Calculated properties

When Hf₂CN (P4/nmm, tetragonal) is calculated with AM05 (remark: doubtful: it includes the strain energy of another functional's geometry), the formation energy from the elements is -1.58 eV per atom. When a neutral Zr-on-Ni antisite (5-fold site) in Ni₃PtZr₂Si₄ (P4̄m2, tetragonal) (40 atoms per supercell, pure elements as reference) is calculated with HSE (remark: doubtful: it includes the strain energy of another functional's geometry), the formation enthalpy is 4.98 eV. We ran GGA-PBEsol on a (001)-oriented CoAsTe surface (P2₁3, cubic) (t_film = 8.9 Å) and found that its specific surface energy is 0.98 J m-2. We ran TPSS on a Sn-for-Sb substitution in RhSbSe (P2₁3, cubic) (substituted fraction x = 1/16) (remark: doubtful: it includes the strain energy of another functional's geometry) and found that its substitution energy E_sub is 0.56 eV. When a Ni-for-Au substitution in AlAu₂Ca (P6₃/mmc, hexagonal) (25% Ni substitution) is calculated with r²SCAN, the density of states N(E) averaged over approximately EF ± 0.4 eV is 0.462 states/eV per atom. We ran WC on Ge7S3Se2Te2 (P1) and found that its theoretical widest gap in the density of states around EF is 0.361 eV and its theoretical energy gap between occupied and unoccupied states is 0.361 eV. When a (101̄0)-oriented slab of InSc₂N (roughly 14 angstroms thick, using the ordered phase's crystallographic axes) is calculated with r²SCAN, the density of states N(E) averaged over approximately EF ± 0.2 eV is 0.629 states/eV per atom. When Al₁₀RhCuNi₈ (I4/mmm, tetragonal) is calculated with MACE-MPA-0 (machine-learned potential), the formation energy from the elements is -0.66 eV per atom. When a (100)-oriented RuTaO₄ surface (I4₁md, tetragonal) (t_film = 10.2 Å) is calculated with r²SCAN, the magnetic moment per atom is 0.17 μB per atom. We ran optB88-vdW on PdCs₂H₂ (Pnnm, orthorhombic) (remark: doubtful: it includes the strain energy of another functional's geometry) and found that its formation energy from the elements is -0.27 eV per atom. We ran HSE on Al₃CuAuNiZr₃ (P3, trigonal) and found that its density of states N(E) averaged over approximately EF ± 0.4 eV is 0.354 states/eV per atom. When a (101̄0)-oriented AlNiHf surface (P6̄2m, hexagonal) (t_film = 5.9 Å) is calculated with r²SCAN, the theoretical Eg is 0.00 eV. When La₃P₂S (P3̄m1, trigonal) is calculated with r2SCAN+D4+SOC (remark: doubtful), the density of states N(E) averaged over approximately EF ± 0.4 eV is 0.328 states/eV per atom. We ran HSE on a (100)-oriented ZnBaO₂ surface (Pna2₁, orthorhombic) (t_film = 6.3 Å) and found that its theoretical Eg is 3.15 eV. When a Ru-for-Al substitution (site 1 of 2) in D022 Al₃Ta (substituted fraction x = 1/27) is calculated with r²SCAN, the density of states N(E) averaged over approximately EF ± 0.4 eV is 0.306 states/eV per atom. We ran HLE17 on a Nb-for-Cr substitution in CrZrBa₂O₆ (Fm3̄m, cubic) (substituted fraction x = 1/4) and found that its density of states N(E) averaged over approximately EF ± 0.4 eV is 0.297 states/eV per atom, its degree of spin polarisation around EF is 85.68 %, its total magnetic moment per cell is 6.999 μ_B and its maximum atom-resolved spin moment is 2.622 μ_B.